Calculated properties

Formula & Case & Functional & Remark & Result \\
\hline
α-cristobalite SiO$_{2}$(101) surface with 4.9 single silanol groups/nm² & reaction O-NbF4* + H2O → O-NbF3(OH)* + HF (co-reactant's ligand exchange; following O-H* + NbF5 → O-NbF4* + HF; the grafted Nb is bonded to one O and one OH of the surface), cell area 1.63 nm² & HSE06-D3(BJ)//r²SCAN+rVV10 & r2SCAN+rVV10 missed its lab check on barriers & activation barrier (from the adsorbed state) 0.85 eV; transition-state energy (relative to the separated reactants) -0.03 eV; reverse barrier (from the adsorbed products) 0.03 eV; overall barrier (largest rise from any state to a later one, desorption included) 1.30 eV \\
H-terminated Ge(110) (one H per surface Ge atom) & etch step (*Ge)(*GeH)2GeH + I(g) → (*Ge)(*GeH)2Ge• + HI(g) (I• taking H), cell area 1.36 nm² & rev-vdW-DF2//r²SCAN+rVV10 & r2SCAN+rVV10 missed its lab check on barriers; a barrierless path may exist; a lower path may exist; no saddle was found; semilocal DFT tends to lower or remove radicals' barriers & activation barrier (from the adsorbed state) 0.43 eV \\
Br-terminated Si(100)-(2×1), one Br per dimer atom & etch step (*Si)2(*SiBr)SiBr + Cl(g) → (*Si)2SiBrCl + *SiBr• (Cl• breaking the Si-Si dimer bond), 1.18 nm² supercell & HSE06-D3(BJ)//r²SCAN+rVV10 & this method missed its lab check on barriers; a barrierless path may exist; semilocal DFT tends to lower or remove radicals' barriers & activation barrier (from the adsorbed state) 0.43 eV; reverse barrier 1.15 eV \\